Simulation summary

Compound	Space group	Functional	Result	measured
rock-salt strontium selenide	-	r2SCAN+rVV10	enthalpy of formation -2.39 eV per atom	formation enthalpy = -385.8 kJ/mol (298 K)
RbTl4F5	I4/m	DFT-HSE06	calculated lowest direct bandgap 3.69 eV	-